Simulation summary

[In(CHN4)(H2O)5]²⁺ in aqueous solution, octahedral, singlet, ligand bound by 1 ring N; ligand, in any protonation state: tetrazolate by ωB97M-V/SMD//B3LYP-D4 with 12 explicit outer waters => total intrinsic atomic orbital charge on the outer waters 0.74 e